{"formula": "Sr2ZnO3", "sg": "C2/c", "xc": "DFT (r2SCAN)", "computed energy gap [eV]": 3.14}
{"formula": "ZnInAsTe", "sg": "R3m", "xc": "r²SCAN+rVV10", "lattice contribution to the thermal conductivity at 300 K, maximized over direction (Boltzmann equation, r2SCAN functional) [W/(m K)]": 13.20}
{"formula": "Si(CN2)2", "sg": "Pn-3m, #224", "xc": "DFT (r2SCAN)", "r2SCAN electronic dielectric constant": 2.47}
{"formula": "La4Pt2Bi", "sg": "Cmcm, #63", "xc": "r²SCAN+rVV10", "bulk modulus K [GPa]": 60}